DFT results

crystal & symmetry & case & method & remark & result \\
\hline
Mg/Mg(0001), single adatom at an A-type step & - & - & transition-state theory on PBEsol with r²SCAN+rVV10's prefactor & the same calculation in r2SCAN+rVV10 missed its lab check on barriers; the prefactor is assumed, and may be tenfold off; only a scale, as the barrier is under 3 kT & rate per path of descending the step by exchange (25 °C) 1.1e+12 s⁻¹; rate per path of descending the step by exchange (100 °C) 1.1e+12 s⁻¹; rate per path of descending the step by exchange (250 °C) 1.1e+12 s⁻¹; rate per path of descending the step by exchange (400 °C) 1.1e+12 s⁻¹ \\
rock-salt magnesium oxide & - & chromium substitutional on magnesium, charge +1, spin 3/2, about Oh symmetry, nucleus: Cr with 6 O at 2.02 Å, part of the defect and with the most spin & HSE & - & net spin on the atom (in its Voronoi cell) 2.847 electrons; net s spin on the atom (in its PAW sphere) 0.022 electrons; net p spin on the atom (in its PAW sphere) 0.027 electrons; net d spin on the atom (in its PAW sphere) 2.812 electrons \\
CH$_2$-bridged OSG (SiCOH) with CH$_2$ at 25% of the bridging sites (modeled as Si$_{32}$C$_{16}$O$_{48}$H$_{32}$) & - & reaction Si-O + H2S → Si-SH + H-O of one molecule with one Si-O bond, product state for one representative 1.62 Å bond, attacked Si coordinated to 3 O and 1 C, leaving O coordinated to 2 Si at 133° to that bond & r²SCAN+rVV10 & the glass is a bond-switching model; the attacked bond doesn't fully break & distance from the attacked Si to the leaving O 1.89 Å; distance from the attacked Si to the molecule's S 2.30 Å; distance from the molecule's S to the transferred H 3.65 Å; distance from the leaving O to the transferred H 0.99 Å \\
beta-gallium oxide & C2/m, #12 & aluminum–aluminum defect pair (Al$_\text{Ga}$–Al$_\text{Ga}$), charge 0, on the Ga site with 6 O at 1.94 to 2.08 Å, atom: O with 2 Ga at 1.87 to 2.09 Å and 2 Al at 1.95 to 2.01 Å, 2.0 Å from the defect & r²SCAN ΔSCF & such values missed their lab check & core-level O 1s binding-energy shift (relative to the same site in the perfect crystal) 0.09 eV; core-level O 1s binding-energy shift (relative to the mean over O's sites in the perfect crystal) 0.19 eV; initial-state part of the O 1s shift (relative to the same site in the perfect crystal) -0.21 eV; final-state (screening) part of the O 1s shift (relative to the same site in the perfect crystal) 0.30 eV \\
4H-silicon carbide & - & phosphorus–sulfur defect pair (P$_\text{Si}$–S$_\text{C}$), 4H polytype, charge +1, on the Si site with 4 C at 1.88 to 1.89 Å and the C site with 4 Si at 1.88 to 1.90 Å, atom: C with 1 P at 1.81 Å and 3 Si at 1.89 to 1.91 Å, 1.8 Å from the defect & HSE06 ΔSCF on r²SCAN geometries & such values missed their lab check & core-level C 1s binding-energy shift (relative to the same site in the perfect crystal) 0.83 eV; core-level C 1s binding-energy shift (relative to the mean over C's sites in the perfect crystal) 0.80 eV \\
adsorbed HCHO → adsorbed CH$_2$ + adsorbed O on Rh(111) bearing 2.5 Me-amd ligands per nm² & - & 1.57 nm² cell, Me-amd: N,N'-dimethylacetamidinate & harmonic transition-state theory on rev-vdW-DF2 & this method missed its lab check on clean surfaces' barriers & log10 of the forward rate constant in s⁻¹ (200 °C) 1.4; log10 of the forward rate constant in s⁻¹ (300 °C) 3.4; log10 of the forward rate constant in s⁻¹ (400 °C) 4.9; log10 of the backward rate constant in s⁻¹ (300 °C, per site at unit coverages) 0.7 \\
dicobalt hexacarbonyl tert-butylacetylene adsorbed on bare Cu2O(111) & - & coverage 0.81 per nm², intact & HSE06-D3//r²SCAN+rVV10 & not checked against measurements; partly dissociated, with a bond stretched by over 18%; the surface is metastable, as it has a lower form; a bond of the surface opens & adsorption energy (negative if bound) -1.54 eV \\
single adsorbed rhenium atom on bare (0001)-oriented theta-TaN terminated by its tantalum plane & - & not reacted with the substrate & r²SCAN+rVV10 & this method missed its lab check; the program warned about an electronic state; the slab's magnetism may be an artefact & binding energy against the free atom (positive if bound) 6.94 eV \\
amorphous In$_2$O$_3$ & - & O atom (bonded to 3 In; 2.86 Å from the defect) at an O vacancy holding one H (charge -1; as H on metal; the missing O was bonded to 3 In; nearest metals In at 1.7 Å, In at 1.9 Å, In at 2.2 Å, In at 3.3 Å and In at 3.7 Å) & HSE06 on r²SCAN geometries & such values missed their lab check; a learned potential made the glass; the structure isn't a minimum in HSE06; it may ionize in a larger cell; metals trap two of the electrons, and in HSE06 such forms are almost never as stable as charge +1 & quadrupole coupling C_Q of ¹⁷O 5.95 MHz \\
oxygen vacancy near the interface between amorphous Al$_2$O$_3$ and SnO(001) & - & interface 2, depth 4.9 Å into a-Al$_2$O$_3$, 3 aluminum neighbors & HISS & one site in one model; shallow levels aren't counted; a lower structure may be missing & stable charge across the gap of SnO 2 e \\
mixed NH$_2$/NH$_3$-terminated AlN(0001), 3:1 NH$_2$:NH$_3$ over the top Al atoms & - & recoil ejection of Al(NH2) from the surface, 13.92 eV center-of-mass recoil of Al(NH$_2$) along the outward normal, with its Al atom 2.42 Å below the highest atom and 3 Al-N bonds to the substrate, cell area 1.00 nm², T = 0 K, one trajectory & r²SCAN molecular dynamics & may be off, as the trajectory didn't conserve energy well & gain in potential energy (at 6.83 fs) 1.53 eV; gain in potential energy (at 13.69 fs) 4.23 eV; gain in potential energy (at 22.43 fs) 7.48 eV; gain in potential energy (at 34.38 fs) 10.45 eV; gain in potential energy (at 50.88 fs) 10.88 eV; gain in potential energy (at 73.38 fs) 10.67 eV \\
Rh at the fcc Cu Σ5 (310)[001] symmetric tilt GB & - & 1 solute atom per 0.81 nm² & r²SCAN & only its sign was checked against measurements & Rice-Wang change in the work of separation per solute atom (negative if embrittling) (solute at its most stable site on either fracture surface) 0.29 eV; change in the work of separation per area (solute at its most stable site on either fracture surface) 0.06 J/m² \\
single Rh atom adsorbed at an A-type, square-microfaceted step of Re(0001) & - & - & GGA-PBEsol & - & energy at the step's foot relative to the terrace -1.225 eV \\
V_O–H complex with a single H in a-InGaZnO$_4$ (quenched at 270 K/ps) & - & Fermi level at the conduction-band minimum, relative to ½O$_2$ and ½H$_2$ & HSE & a learned potential made the glass; not checked against measurements; some of its traps are shallow in r2SCAN, and may ionise in a larger cell; at some sites another trap is over 1 eV lower & standard deviation over sites of the formation energy (charge -1) 0.56 eV \\
aqueous cleavage of the Ge-Si bond of Ge(OH)-Si at a corner of a ten-atom cage cut from silicon and capped with H, as on a (111) face, with Si elsewhere (a cluster model of SiGe) by water & - & in neat water with 3 additional explicit waters, direct route without adduct formation & B3LYP-D4/C-PCM & this method missed its lab check; ωB97M-V's barriers for Ge and SiGe are far above those from measured etch rates & Gibbs energy rise at 25 °C (between the two points that set ωB97M-V's barrier) 160.5 kJ/mol \\
hexagonal hafnium diboride & P6/mmm, #191 & rhodium hopping between interstitial positions & r²SCAN & - & Bader charge of Rh (at the transition state) -0.77 e; magnetic moment of Rh (at the transition state) 0 μB; relaxation volume (at the transition state) 25.9 Å³; shortest Rh-B distance (at the transition state) 2.05 Å; shortest Rh-Hf distance (at the transition state) 2.12 Å \\
HZO & Pc, #7 & nitrogen–yttrium defect pair (N$_\text{O}$–Y$_\text{Zr}$), polar orthorhombic phase, Hf and Zr in alternate (001) planes, charge +1, spin 1/2, on the O site with 2 Hf and 1 Zr at a mean 2.11 Å, about C1 symmetry, nucleus: Hf with 6 O at 2.01 to 2.20 Å and 1 N at 2.16 Å, 2.16 Å from the atom with the most spin & PBEsol on HSE06 geometries & the isotropic part lacks core polarization & isotropic ¹⁷⁷Hf hyperfine coupling a -10.7 MHz; axial ¹⁷⁷Hf hyperfine coupling b (A∥ = a + 2b) 0.59 MHz \\
vacant O site in amorphous In–Ga–Zn oxide (In:Ga:Zn = 2:1:2) & - & - & HSE06 (relaxed in HSE06) + transition-state theory with r²SCAN prefactors & a learned potential made the glass; not checked against measurements & standard deviation over samples of the activation energy of the defect's diffusivity (charge +2, 100 to 400 °C) 0.11 eV \\
MoP & P-6m2 & Si on P's site & r²SCAN & - & Bader charge of Si -0.10 e; magnetic moment of Si 0 μB; relaxation volume 1.1 Å³; shortest Si-Mo distance 2.48 Å; shortest Si-P distance 3.17 Å \\
amorphous Hf0.5Zr0.5O2 on amorphous SiO2 & - & O atom (bonded to 1 Si at 1.64 Å and 2 Hf at 2.15 to 2.27 Å; 2.6 Å from the defect's centre; 0.2 Å into the amorphous SiO2 from the interface) at interstitial H (charge -1; 0.5 Å into the amorphous SiO2 from the interface) in a stack & HSE06 ΔSCF & atoms' shifts narrowly missed their lab check; one small model of the interface; includes a wider rearrangement of the stack; includes this model's interface dipole & core-level O 1s binding-energy shift (relative to the mean line inside the amorphous Hf0.5Zr0.5O2 without the defect) 0.88 eV \\
V_Ge near the SiO$_2$/Si$_{0.5}$Ge$_{0.5}$(001) interface with Si$_{0.5}$Ge$_{0.5}$ coherently strained to Si & - & in the Si$_{0.5}$Ge$_{0.5}$, 9.0 Å away from interface 2, site bonded to 2 germanium and 2 silicon atoms & HSE & one site in one model; one charge is only metastable; the defect moves or rebonds away from this site; this method missed its lab check; includes rebonding & vertical level above valence band of Si0.5Ge0.5 (charge -4 to -3) 1.09 eV; relaxation energy after the vertical transition (charge -4 to -3) 0.18 eV; mass-weighted displacement ΔQ between the charge states (-3/-4) 5.2 amu^½ Å \\
breaking of the Si-Ge bond in a cluster model of SiGe, Si(GeH$_3$)(OH)$_2$-GeH$_3$, on reaction with OH⁻ in the aqueous phase & - & no extra explicit H2O, [etchant] = 1 M, associative mechanism & LC-ωPBE-D3(BJ)/SMD//B3LYP-D4 & this method missed its lab check; with so few waters the separated reactants lie too high, so the etchant seems too reactive & Gibbs energy of the reactant complex relative to the separated reactants (25 °C) -51.2 kJ/mol; Gibbs energy of the first transition state relative to the separated reactants (Si-O forms and H transfer, 25 °C) 6.7 kJ/mol; Gibbs energy of the first intermediate relative to the separated reactants (adduct, 25 °C) -41.3 kJ/mol; Gibbs energy of the second intermediate relative to the separated reactants (with the bond broken and a new group on the center, 25 °C) -72.2 kJ/mol; Gibbs energy of the third transition state relative to the separated reactants (H transfer, 25 °C) -62.3 kJ/mol; Gibbs energy of the product complex relative to the separated reactants (25 °C) -127.0 kJ/mol \\
non-crystalline Ga-Zn oxide of metal composition Ga:Zn = 1:5 & - & Ga atom (bonded to 4 O; 3.85 Å from the defect) at interstitial H (charge +1; as a hydroxyl; nearest metals Zn at 2.4 Å, Zn at 2.4 Å, Zn at 2.5 Å, Zn at 2.5 Å and Zn at 2.7 Å) & r²SCAN & such values missed their lab check; a learned potential made the glass; the sign means little, as η is near 1 & quadrupole coupling C_Q of ⁷¹Ga 12.3 MHz; field-gradient asymmetry η 1 \\
subsurface N interstitial in Mo(111) & - & N adlayer at 9.7 at./nm² (5 at./cell), most weakly held atom buried at its energetically preferred site no more than 2.15 Å down, rest of the layer still on the surface & rev-vdW-DF2 & the layer reconstructs the surface, and other reconstructions may be lower; metastable, as a structure with one of the layer's atoms under the surface lies lower & vibrational frequency of N in the fixed host (lowest of three modes) 434 cm⁻¹; vibrational frequency of N in the fixed host (middle of three modes) 452 cm⁻¹; vibrational frequency of N in the fixed host (highest of three modes) 662 cm⁻¹ \\
amorphous In-Ga-Zn oxide (In:Ga:Zn = 1:2:1) & - & O atom (bonded to 2 Ga and 1 Zn; 3.86 Å from the defect) at an O vacancy holding one H (charge -1; as H on metal; the missing O was bonded to 1 In and 2 Zn; nearest metals Zn at 1.7 Å, Zn at 1.9 Å, In at 2.3 Å, Ga at 3.3 Å and Ga at 3.7 Å) & r²SCAN & such values missed their lab check; a learned potential made the glass; metals trap two of the electrons, and in HSE06 such forms are almost never as stable as charge +1 & quadrupole coupling C_Q of ¹⁷O 5.58 MHz; field-gradient asymmetry η 0.73 \\
a shorted capacitor of polar (Pca21) HfO2 (001) between Mo(110) electrodes & - & 8 cation planes thick, bcc Mo strained to fit the film, abrupt single-domain model, polarization counted from cubic fluorite, with 1/2 O added and 1/2 H added for each outermost cation at its top interface, polarized toward the top interface & PBEsol on r²SCAN+rVV10 geometries & not checked against measurements; includes any change in the interface's reconstruction & energy change from the stoichiometric interface (relative to O2 and H2 at 0 K, uncorrected) -4.51 eV per OH added \\
As-on-Al substitution close to the Al$_2$O$_3$/In$_{0.5}$Ga$_{0.5}$As(001) interface, In$_{0.5}$Ga$_{0.5}$As cation-terminated & - & 5.8 Å into the amorphous Al2O3 from interface 1, the upper cation-terminated (001) face of In0.5Ga0.5As against Al2O3, at a site bonded to 5 O & r²SCAN & one site in one model; one charge is only metastable; the same calculation in HSE06 missed its lab check & transition level above valence band of In0.5Ga0.5As (+2/+1) 0.25 eV \\
wurtzite AlN with Ca on 8.33% of the cation sites and Zr on 8.33% of the cation sites & - & (0001) film at +3% biaxial strain, one quasi-random Al40Ca4Zr4N48 cell, uniform polarization reversal through the layered hexagonal structure & GGA-PBEsol & the same calculation in r2SCAN+rVV10 missed its lab check; real films switch at far lower fields & intrinsic coercive field from the path's steepest slope (forward) 15.8 MV/cm; intrinsic coercive field from the path's steepest slope (backward) 15.4 MV/cm \\
amorphous SiO_x (x = 1.5) in a supercell of composition Si$_{44}$O$_{66}$ & - & one N2 molecule, energetically preferred site in one glass model, centered 3.29 Å from the nearest atom of the unperturbed network, closest approach N–O at 3.18 Å & r²SCAN on r²SCAN+rVV10 geometries & not checked against measurements; the glass is a bond-switching model & solution energy (from the free gas, negative if bound) -0.10 eV \\
non-crystalline Ga-Zn oxide of metal composition Ga:Zn = 2:1 & - & O atom (bonded to 3 Ga and 1 Zn; to 2 Ga and 1 Zn without the defect; 3.02 Å from the defect) at an O vacancy with one H 2.6 Å away (charge -1; as H on metal; the missing O was bonded to 3 Ga; the metals nearest to the vacant site are Ga at 1.4 Å, Ga at 1.6 Å, Ga at 2.2 Å, Ga at 3.4 Å and Zn at 3.4 Å) & HSE06 on r²SCAN geometries & such values missed their lab check; a learned potential made the glass; metals trap two of the electrons; the sign means little, as η is near 1 & quadrupole coupling C_Q of ¹⁷O -3.28 MHz \\
baddeleyite-type hafnium oxide & - & copper substitutional on hafnium, charge -2, 1 unpaired electron, off-site Cu, no free-carrier scattering, 1×10²⁰ cm⁻³, direction-averaged & r²SCAN + T-matrix and Boltzmann transport & this method missed its lab check on dopants that give free carriers; the defect's scattering is probably a little low; leaves out scattering by the defect's spin or reorientation; the host's anharmonic force constants fit less well than usual & lattice thermal conductivity at 300 K (free paths limited by boundaries to 20 nm) 4.58 W/(m K); lattice thermal conductivity at 300 K (free paths limited by boundaries to 100 nm) 6.70 W/(m K); lattice thermal conductivity at 300 K (free paths limited by boundaries to 1000 nm) 9.13 W/(m K) \\
F-43m AlSb host with germanium incorporated at 3.12% of the antimony lattice positions (5.4×10²⁰ cm⁻³) & - & regular array of uncharged dopant atoms, r2SCAN+rVV10-optimized cell of the undoped host, spin-orbit effects omitted & r²SCAN & the same calculation in HSE06 missed its lab check & computed change in the band gap on doping (between the host-like band edges) -0.029 eV \\